Calculated properties

We ran PBEsol on U₃NbSb₅ (P6₃/mcm) and found that its net magnetic moment is 0.74 μB/atom.
When LaGdRh₂Sn₄ (Amm2) is calculated with r2SCAN, the net magnetic moment is 0.00 μB/atom.
Experimentally, NdRu2Si2 (phase not stated) has a saturation moment per atom of 0.56 μB (along c, 4.2 K, magnetization curves). We ran PBE on NdRu2Si2 (I4/mmm) (remark: 4f moments left out) and found that its net magnetic moment is 0.00 μB/atom.
We ran PBE on BaCu₄S₃ (Cmcm) and found that its net magnetic moment is 0.00 μB/atom.